Computed values

## amorphous TiO₂ with 4.1 OH/nm², reaction [C5H5N]H* + HfCl4 → [C5H5N]HfCl3* + HCl at a full inhibitor layer of pyridine (bound by pyridine + H* → C5H6N*; 1.4 per nm²), 1.46 nm² surface unit cell, gas-phase pressure of 10 Pa
transition-state theory on r2SCAN+rVV10 results
remark: not checked against measurements; a lower path may exist; an unconfirmed saddle; one patch of a glass that a learned potential made; the reference layer relaxed to a lower form; with estimated vibrations
log10(A / s⁻¹) for the reaction from the adsorbed state at 250 °C: 13.1
log10 of the rate constant from the adsorbed state in s⁻¹ at 250 °C: -2.0

## reaction Ru(cymene)(chd)* → Ru(cyclo[C(C(CH3)2)CHCHC(CH3)CHCH])(chd)* + H* on Ru(0001) precovered with 0.6 cymene per nm², 1.59 nm² cell, chd: 1,3-cyclohexadiene, cymene: p-cymene
harmonic transition-state theory on RPBE//rev-vdW-DF2 results
remark: any barrier to entering the layer is left out; may be too fast, as any rise to the separated fragments isn't counted
log10(sr) at 300 °C, with sr the reactive sticking coefficient without blocking by the layer: -22.0

## NiSi(010) (clean surface, Pnma indexing, b = shortest axis), C atom (bonded to 3 H and C) of intact adsorbed EtCOOH, coverage = 0.89/nm2
PBEsol ΔSCF on r2SCAN+rVV10 geometries results
remark: its lab check passed, but had no case like this; the thin slab distorts; the surface is metastable, as it has a lower form; at best metastable, as a reacted form is lower; a bond of the surface opens
binding energy Eb of the carbon 1s level with respect to the Fermi energy after calibration to one experimental line: 284.39 eV

## amorphous Al2O3, one H2O molecule, at one cell's lowest site, centred 2.35 Å from the nearest atom of the undisturbed glass, closest contact H to O 1.59 Å, at rest
r2SCAN+rVV10 results
remark: a learned potential made the glass; bonds of the glass change; for the intact gas, which may also react with the glass
sum of the net Bader charges of the molecule's atoms: -0.09 e
greatest distance between bonded atoms of the molecule: 1.022 Å
max. atomic displ. (host atoms): 0.83 Å
distortion energy of the glass matrix: 1.34 eV
strain energy not recovered on removing the gas: 0.18 eV

## the reaction H2* + Br* → HBr* + H* on Si-terminated C49-TiSi2(021) (axes a < c < b)
optB88-vdW//rev-vdW-DF2 results
remark: not checked against measurements
reaction energy for separately adsorbed reactants and products: 0.99 eV

## amorphous mixed oxide of indium, gallium and zinc in the atomic proportions 4:1:1, Zn atom (bonded to 4 O; to 5 O without the defect; 2.65 Å from the defect) at an O vacancy holding two H (charge +2; as one H on metal and a hydroxyl; the missing O was bonded to 2 In, 1 Ga and 1 Zn; nearest metals In at 1.6 Å, Ga at 2.4 Å, In at 2.5 Å, Zn at 2.8 Å and In at 3.7 Å)
r2SCAN results
remark: not checked against measurements; a learned potential made the glass; without the cell's charged background, about 0.2 eV higher per unit of positive charge; with the core hole its sign may differ
ΔEB(Zn 1s, initial state) with respect to the pristine-film Zn average: 0.59 eV
defect-induced initial-state shift in the Zn 1s binding energy of the same atom: 0.52 eV

## Nb (space group Im3̄m), isolated 1.41 nm thick (110) slab, 6-atomic-layer-thick film
r2SCAN results
density of states at the Fermi level: 1.26 states/(eV atom)

## In₉Pt₁₃ (space group C2/m), relaxed using the r2SCAN functional, b the shortest axis and a the longest
r2SCAN results
resistivity-mean free path product ρλ in the constant-λ approximation (from the orientationally averaged conductivity): 22.2 ×10⁻¹⁶ Ω m²

## gas-phase dissociation ZnEt(NCO)⁻ → Zn(NCO)⁻ + C2H5
ωB97M-V//ωB97X-D3(BJ) results
remark: not checked against measurements
D(0 K): 1.08 eV

## nitrogen substituting for oxygen in amorphous indium gallium zinc oxide (In:Ga:Zn = 2:2:1), on O site, pre-defect bond distances to Ga/Zn/In = 1.83/1.99/2.18 Å
HISS results
remark: a learned potential made the glass; not checked against measurements, and a related check on crystals missed; a single hole may be bound too weakly; one site in one model
Ec − ε(0/+): 1.34 eV
Ec − ε(-/0): 1.01 eV
ε(0/+) − Ev: 1.99 eV
ε(-/0) − Ev: 2.32 eV

## amorphous SiO₂ with 4.1 OH/nm², band of the O-H stretch of hydrogen-bonded OH bonded to Si (one mode per cell) at the reacting site before the step O-H* + (O)2HfCl2* → (O)3HfCl* + HCl (earlier: HfCl4 binds at O-H and loses Cl as HCl, then the grafted group loses Cl as HCl to another O-H), cell area 1.5 nm²
rev-vdW-DF2 results
remark: one small patch, and a learned potential made the glass
average length of the bonds undergoing the stretching vibration: 0.981 Å

## P42/nmc tetragonal ZrO₂ containing 6.25% germanium on the metal sites, polar-phase (001) in-plane lattice, ε∥ = +2%, this phase in its lowest-energy epitaxial orientation, single quasirandom Zr₃₀Ge₂O₆₄ supercell
PBEsol results
remark: not checked against measurements; the tetragonal cell is distorted, and is tetragonal only on average
one third of the trace of the optical dielectric tensor: 5.29

## interstitial hydrogen in amorphous indium gallium zinc oxide (In:Ga:Zn = 4:2:3), Zn–H–In bridge in charge state -1, Zn–H 1.57 Å, H–In 2.14 Å, min. H···O separation 2.51 Å
r2SCAN results
remark: a learned potential made the glass; this method's wavenumbers just missed their lab check
harmonic ν_max of H: 1741 cm-1
net atomic charge of H from Bader analysis: -0.43 e

## GaAs(110), with one OH on each top Ga and one H on each top As, etch step *Ga + *OH + HF(g) + H2O(g) → *Ga-F + H2O(g) + H2O(g) (HF turning OH into H2O, with H2O as the proton's relay), 1.35 nm² surface cell
HSE06-D3(BJ)//r2SCAN+rVV10 results
remark: not checked against measurements; the surface is metastable, as it has a lower form
total adsorption energy of both molecules before reaction, negative if bound: -1.30 eV
net reaction energy including product desorption, relative to the separated reactants: 0.08 eV
most favorable ΔEr among the sites examined, with reactants and products both at infinite separation: -0.35 eV
reaction energy with products still adsorbed, relative to the separated reactants: -1.36 eV

## surface dissociation step HCHO* + * → HCO* + H* on Al/Ni-terminated NiAl(110)
harmonic transition-state theory on r2SCAN+rVV10//rev-vdW-DF2 results
remark: the same calculation in rev-vdW-DF2 missed its lab check on barriers
log10 k_fwd (s⁻¹) at 200 °C: 7.5
log10 k_fwd (s⁻¹) at 300 °C: 8.5
log10 k_fwd (s⁻¹) at 400 °C: 9.3
common logarithm of the rate constant of the back reaction in s⁻¹ per site, at 300 °C and unit coverages: 8.0
log10 of the reactive sticking coefficient at 300 °C: 0.0

## Sb substituting for one Si atom at a depth of 5.3 Å in Si-terminated ZrSi₂(021), axes c < a < b
r2SCAN+rVV10 on rescaled rev-vdW-DF2 geometries results
remark: the same calculation in rev-vdW-DF2 missed its lab check on pure metals
formation energy of substitutional Sb at the Si site relative to SbH₃(g) − 3/2 H₂(g) and Si(s): -0.93 eV

## bare Cu(111) versus amorphous HfO2 with 6.7 OH per nm², initial uptake of (cyclopentadienyl)tris(dimethylamido)hafnium with no inhibitor, precursor at 10 Pa
transition-state theory on r2SCAN+rVV10 (no better than guessing on published processes) results
remark: this method missed its lab check on sticking probabilities; first steps on ideal surfaces, not a film's selectivity; one patch of a glass that a learned potential made; this approach missed its lab check on selectivity; uptake on Cu(111) may be too high
log10[uptake rate on Cu(111) / uptake rate on HfO₂] at 150 °C: 0.0
log10[uptake rate on Cu(111) / uptake rate on HfO₂] at 250 °C: -0.1
log10[uptake rate on Cu(111) / uptake rate on HfO₂] at 350 °C: -0.8

## splitting of adsorbed SiH₃N(CH₃)₂ into adsorbed SiH₂N(CH₃)₂ and one hydrogen adatom on the silicon-terminated (101̄1) plane of hexagonal MoSi₂
harmonic transition-state theory on RPBE//rev-vdW-DF2 results
remark: the surface itself rearranges
common logarithm of the rate constant of the back reaction in s⁻¹ per site, at 300 °C and unit coverages: -2.0

## wurtzite AlN, interstitial He (Heᵢ), at the energy minimum of the migration path
HSE06 results
remark: not checked against measurements
minimum principal component of the elastic dipole tensor for q = 0 (positive = expansive): 3.5 eV
second-largest principal component of the elastic dipole tensor for charge state 0 (positive if the defect expands the lattice): 4.4 eV
largest eigenvalue of the defect force-dipole tensor at charge 0 (positive when the defect expands the lattice): 4.4 eV

## surface reaction NH₃_ads → NH₂_ads + H_ads on Rh(111) with 7.9 × 10¹⁴ cm⁻² of preadsorbed NH, surface cell area 1.01 nm²
r2SCAN+rVV10//rev-vdW-DF2 results
remark: the same calculation in rev-vdW-DF2 missed its lab check on clean surfaces' barriers; the layer rearranges into a higher form than its reference, and a lower one may exist; the slab's lower magnetic state isn't used
Ea from the adsorbed reactant: 1.15 eV
activation energy of the reverse reaction from the separately adsorbed products: 0.58 eV
apparent activation energy relative to the gas-phase reactant: 0.78 eV

## amorphous mixed oxide of indium, gallium and zinc in the atomic proportions 1:1:4, O atom (bonded to 1 Ga and 3 Zn; 3.02 Å from the defect) at an O vacancy (charge +2; the missing O was bonded to 1 In, 1 Ga and 1 Zn; nearest metals Ga at 1.9 Å, In at 2.1 Å, Zn at 2.3 Å, Zn at 3.2 Å and Zn at 3.3 Å)
r2SCAN results
remark: not checked against measurements; a learned potential made the glass; includes a lasting rearrangement of the glass; without the cell's charged background, about 0.2 eV higher per unit of positive charge; with the core hole its sign may differ
ΔEB(O 1s, initial state) with respect to the pristine-film O average: 0.83 eV
defect-induced initial-state shift in the O 1s binding energy of the same atom: 0.20 eV

## HfO₂ + 18.8 at.% Si (cation basis), orthorhombic Pbca, antipolar, zero stress, one Hf₂₆Si₆O₆₄ special quasirandom structure (SQS)
r2SCAN+rVV10 results
average Bader charge of Si: 3.30 e
average Bader charge of Hf: 2.73 e
average Bader charge of O: -1.42 e

## GaInZnO₄ (space group R3m), P-for-Zn substitution (P_Zn), modeled as ordered, 1 x 10^20 defects per cm^3 of charge +3, ignoring phonon scattering by free carriers, mean over all directions
PBEsol (partly with r2SCAN force constants) + T-matrix and Boltzmann transport results
remark: the same calculation in r2SCAN missed its lab check on dopants that give free carriers; the real, disordered material conducts heat much less well
κ_lat at 300 K with the defects modeled as pure mass disorder: 22.4 W/m·K

## clean monoclinic WO₃(001) substrate after SiH₄ adsorption, adsorbed without dissociation, 0.92/nm²
HSE06-D3//r2SCAN+rVV10 results
remark: not checked against measurements; at best metastable, as a reacted form is lower in r2SCAN+rVV10
adsorption energy (negative if bound): -0.54 eV

## amorphous In2O3, O atom (bonded to 3 In; 2.73 Å from the defect) at interstitial H (charge -1; as H on metal; nearest metals In at 1.9 Å, In at 2.0 Å, In at 2.9 Å, In at 3.1 Å and In at 3.1 Å)
HSE06 on r2SCAN geometries results
remark: such values missed their lab check; a learned potential made the glass; usually not the lowest form at this charge
¹⁷O C_Q: 3.60 MHz

## gaseous MoCl3(NMe2)2
PBE0-D3(BJ) results
r_min(Mo–Cl), centre to ligand: 2.322 Å
largest Mo-Cl separation between central Mo and a ligand Cl: 2.357 Å
Mo-N internuclear separation (center-ligand): 1.887 Å
partial charge on the central Mo from IAO population analysis: 1.29 e
net atomic charge of the central molybdenum atom by Bader partitioning: 2.12 e

## SiH₄ adsorbate on the W-terminated face of bare WC(0001), adsorbed without dissociation, 1.14/nm²
r2SCAN+rVV10 results
remark: at best metastable, as a reacted form is lower in r2SCAN+rVV10
total Bader charge summed over the adsorbate atoms, net of nuclear charge: -0.76 e
change in work function on adsorption (ΔΦ): -0.43 eV

## regular network Ga-O bond near the interface of a-InGa₃Zn₂O₈ with an a-Al₂O₃ overlayer, 0.9 Å into the amorphous InGa3Zn2O8 from interface 2, total charge 0, reaction: Ga-O + H2O → Ga-OH + H-O
HISS + transition-state theory with a kT/h prefactor results
remark: one path at one site in one model; not checked against measurements
zero-point-corrected log10 of the reverse reaction rate in s⁻¹ at 125 °C: 2.3
zero-point-corrected log10 of the reverse reaction rate in s⁻¹ at 400 °C: 6.9

## the reaction BBB* → B2* + B* on Si-terminated IrSi(011) (axes b < a < c)
rev-vdW-DF2 results
remark: not checked against measurements
reaction energy for separately adsorbed reactants and products: 0.30 eV

## cubic diamond (C), Sn–vacancy complex (Sn_C–V_C), at the energy minimum of the migration path
PBEsol results
remark: depends on the cell's size; the same calculation in r2SCAN missed its lab check
lowest principal value of the elastic dipole tensor for q = -2, EF = E_VBM (positive = expansive): 1.9 eV
intermediate principal value of the force dipole tensor (elastic dipole, positive for dilation of the crystal) in the -2 charge state, EF at the valence band top: 46.3 eV
P1 in the -2 charge state for EF = Ev (elastic dipole principal values ordered P1 ≥ P2 ≥ P3, positive for dilatation of the crystal): 46.3 eV

## m-HfO₂, oxygen monovacancy (V_O), 1E20/cm3 uncharged defects at 4-coordinated O sites, mean over crystal directions
r2SCAN + T-matrix and Boltzmann transport results
remark: this method missed its lab check; the host's anharmonic force constants fit less well than usual; a lower structure may have been missed; this charge state may not be the stable one
lattice contribution to the thermal conductivity at 200 K: 19.5 W/m·K
lattice contribution to the thermal conductivity at 400 K: 9.11 W/m·K
lattice contribution to the thermal conductivity at 600 K: 6.15 W/m·K

## the aqueous cleavage of the Si-Si bond of Si(OH)3-SiH3 (a cluster model of silicon) by F⁻, no further explicit waters, etchant at 1 mol/L, associative path
r2SCAN-D4/SMD//B3LYP-D4 results
remark: this method missed its lab check; with so few waters the separated reactants lie too high, so the etchant seems too reactive
Gibbs free energy change from the separated reactants to the product complex at 25 °C: -143.5 kJ/mol